1. wurtzite beryllium telluride in P6₃mc, #186, -0.75% biaxial strain in the (11-20) plane: r2SCAN lattice constant a 3.970 Å, lattice constant c 6.541 Å, density 5.054 g/cm³, mean distance to the nearest neighbour 2.437 Å, shortest distance from Te to its first shell of neighbours 2.437 Å, longest distance from Te to its first shell of neighbours 2.446 Å; vs lab value: unstrained BeTe (F-43m): density = 5.09 g/cm³
2. Pt₄Pd₆LiCu in I4/mmm, #139: r2SCAN formation energy -0.1 eV per atom